First-principles data

Within ωB97M-V//PBE0-D3(BJ), gaseous Co(iPr-fmd)2 (iPr-fmd: N,N'-diisopropylformamidinato) is found to have an energy of the doublet relative to the quartet of 43.5 kJ/mol.

Within PBE0-D3(BJ), gaseous Co(tfac)2 (tfac: trifluoroacetylacetonato) is found to have an energy of the doublet relative to the quartet of 51.2 kJ/mol.